Computed values

MnCo<sub>5</sub>Pt<sub>2</sub> (I4/mmm, tetragonal) was studied in SevenNet-l3i5 (machine-learned potential), where its energy of formation equals -0.1 eV/atom.
Within LDA, MoAgGa2 (P4/mmm) (remark: doubtful) is found to have a mean Fermi velocity of 4.383 10⁵ m/s.
Within HSE06, Mg<sub>3</sub>Zn<sub>2</sub>O<sub>5</sub> (R-3m, rhombohedral) is found to have a volume of 9 Å³/atom.
Within PBEsol, SrPtO3 (Cmcm) is found to have a bulk modulus of 160 GPa.
Cs<sub>3</sub>RbI<sub>4</sub> (Cmmm, orthorhombic) was studied in PBEsol, where its lowest optical phonon at the zone centre (negative if imaginary) equals 19.74 cm⁻¹, its mean electronic relative permittivity equals 2.874 and its long-wavelength refractive index (mean over directions) equals 1.695.
K2TlVSe4 (I-42m) (+2% uniaxial strain along [001]) was studied in PET-OMat-S+D3(BJ) (machine-learned potential) (remark: without LO-TO splitting), where its top optical phonon equals 368 cm-1.
TaNbO<sub>2</sub>Br<sub>4</sub>I<sub>2</sub> (Cm, monoclinic) (-0.8% axial strain in the [001] direction) was studied in r2SCAN+D3(BJ), where its lattice constant a equals 14.02 Å, its lattice constant b equals 3.834 Å, its lattice constant c equals 11.99 Å, its density equals 5.229 g/cm³, its mean distance to the nearest neighbour equals 2.327 Å and its shortest distance from Br to its first shell of neighbours equals 2.436 Å.
Within PET-OMAD-S (machine-learned potential), ScGaAl<sub>2</sub>N<sub>4</sub> (Pmm2, orthorhombic) ((001)-plane biaxial strain: -1%) is found to have an energy relative to the unstrained cell of 1.489 meV/atom and a mean in-plane stress, positive in tension of -2.129 GPa.